HSE06 gives rhombohedral Ba₃Ca₃AsP₅ (R3) a formation energy from the elements of -1.18 eV per atom. HSE06 predicts that a neutral aluminum self-interstitial (Alᵢ) in tetragonal In₂AlTe₄ (I4̄2m) (28-atom simulation cell, with respect to the elemental phases) (remark: doubtful: it includes the strain energy of another functional's geometry) has a defect formation energy of 1.03 eV. r2SCAN+D3(BJ) gives the (110) face of monoclinic Bi₂Ge₂O₇ (C2/m) (17.0 Å slab) an ionization potential of 6.40 eV. r2SCAN+D3(BJ) predicts that monoclinic SbAsSSe₂ (Cm) has a hole effective mass (harmonic mean over directions) of 0.427 m_e, a median optical transition energy of 2.659 eV and an enthalpy of mixing ΔH_mix from the R3̄m end members Sb₂SSe₂ and As₂SSe₂ of -1.050 meV/atom. PBEsol gives substitutional zirconium on the lanthanum site (ZrLa) in tetragonal La₂Cu₂O₅ (P4₂/m) (1-in-8 replacement) a substitution energy of 0.01 eV. HSE06 predicts that the (010) face of monoclinic Sc₂AgGa₂ (C2/m) (8.5 Å slab) has a DOS near E_F (about ±0.2 eV) of 0.577 states/eV per atom. HSE12s gives Nb2RhAl3 (P63/mmc) a DOS near E_F (about ±0.4 eV) of 0.502 states/eV per atom. HSE06 gives substitutional gold on the rhodium site (Au_Rh) in L12 VRh₃ (1-in-24 replacement) a substitution energy of 1.14 eV. AM05 gives tetragonal Ti₃Ag₄ (I4/mmm) a DOS near E_F (about ±0.4 eV) of 0.698 states/eV per atom, a spin polarization ratio near the Fermi energy of 7.31 % and a highest spin moment of any atom of 0.544 μ_B. PBEsol+DMFT gives substitutional nitrogen on the oxygen site (NO) (next to 1 Fe and 1 Ti) in rhombohedral SrBiFeTiO₆ (R3) (1-in-24 replacement) (remark: not the ground state) a maximum long-time d-shell magnetic moment in the paramagnetic phase of 4.671 μ_B and an instantaneous d-shell moment (maximum over sites) of 4.702 μ_B. DD-r2SCANH predicts that substitutional selenium on the iodine site (SeI) (2-fold site) in tetragonal Cs₂CaI₄ (I4/mmm) (1-in-20 replacement) (remark: doubtful: the cells may be in different spin or electronic states, so their differences needn't come from the stated change) has a computed widest band gap in the vicinity of the Fermi level of 3.308 eV and a computed energy gap between occupied and unoccupied states of 3.308 eV. SevenNet-l3i5 (machine-learned potential) gives F substituting for O (next to 2 Ge) in Ba2CuGe2O7 (P-421m) (1 in 28) a substitution energy of -0.49 eV. r²SCAN gives substitutional indium on the silicon site (InSi) in B2 RuSi (1-in-16 replacement) a DOS near E_F (about ±0.4 eV) of 0.137 states/eV per atom. PBEsol gives the (110) face of tetragonal SrZrPt₂ (P4/mmm) (12.0 Å slab) a DOS near E_F (about ±0.2 eV) of 0.635 states/eV per atom. mBEEF predicts that monoclinic Ti₃RhCo₂Ir₆ (P2/m) has a DOS near E_F (about ±0.4 eV) of 0.804 states/eV per atom. MACE-MPA-0 (machine-learned potential) predicts that La2YNi (Pnma) has a B_0 of 35 GPa. N12 gives Cd substituting for Ga in CaRh2GaGe (I4mm) (1 in 5) a DOS near E_F (about ±0.4 eV) of 0.427 states/eV per atom. PBEsol predicts that Y3Sc2 (C2/c) has a DOS near E_F (about ±0.2 eV) of 1.772 states/eV per atom, a G_VRH of 28.29 GPa, an aggregate Young's modulus Y (VRH) of 70.74 GPa, a ν (Hill average) of 0.251, a v_L (polycrystal) of 4.488 km/s and a polycrystalline transverse sound velocity of 2.589 km/s. r²SCAN gives neutral antisite gold on the potassium sublattice (AuK) in orthorhombic KNaAu₂Se₂ (Amm2) (calculated in a cell of 24 atoms) an average outward displacement of the defect's nearest neighbors of -0.161 Å and a maximum host-atom displacement of 0.631 Å. WC predicts that rhombohedral KCaBr₃ (R3̄) has a computed E_g^dir of 4.612 eV. PBEsol predicts that the (100) surface of Fe2ZrSi2 (I4/mmm) (3.8 Å film) has a surface energy of 2.59 J m⁻². PBEsol gives a slab cut parallel to the (110) plane of Pd₂AgGa (ca. 8 Å thick, outermost silver exchanged for cadmium) a work function Φ of 4.53 eV. HSE06 predicts that the (010) face of orthorhombic Ti₂AgAl₃ (Cmmm) (18.6 Å slab) has a computed band gap E_g of 0.00 eV. mBEEF gives a neutral Al-on-Cu antisite in Ru2CuAl3 (P4/mmm) (24-atom cell, from the pure elements) (remark: doubtful: it includes the strain energy of another functional's geometry) a defect formation energy of 0.50 eV. MACE-MPA-0 (machine-learned potential) predicts that ZrPt4HgAu3 (Fmm2) has a G_VRH of 41.74 GPa, an aggregate Young's modulus Y (VRH) of 116.4 GPa, a Γ-point frequency of the computational cell's topmost phonon branch of 170.6 1/cm, a ν (Hill average) of 0.395, a v_L (polycrystal) of 3.682 km/s and a polycrystalline transverse sound velocity of 1.535 km/s. HSE06 predicts that a slab cut parallel to the (101̄0) plane of ScPtSn (roughly 8 angstroms thick) has a DOS near E_F (about ±0.2 eV) of 0.552 states/eV per atom. PBEsol gives orthorhombic Fe₄RuCoAl₆ (Cmmm) a volume of 11.8 Å³/atom. MACE-MPA-0 (machine-learned potential) gives substitutional platinum on the rhodium site (PtRh) (next to 12 Ir) in triclinic Ir₇Rh₃ (P1̄) (1-in-9 replacement) a substitution energy of 0.32 eV. LDA predicts that the (11-20) surface of MoAs (P-6m2) (5.0 Å film) has a work function Φ of 4.86 eV. r²SCAN predicts that monoclinic HfAg₄Au₄ (Cm) has an average distance between Au and its 12 nearest neighbours of 2.939 Å and an average distance between Ag and its 12 nearest neighbours of 2.941 Å. LDA gives the (10-10) surface of URhIn (P-62m) (18.5 Å film) a total magnetic moment per atom of 0.66 μB/atom. HSE06 gives W substituting for Mo in Ti6MoFe (I4/mmm) (1 in 4) (remark: doubtful: it includes the strain energy of another functional's geometry) a substitution energy of 0.55 eV.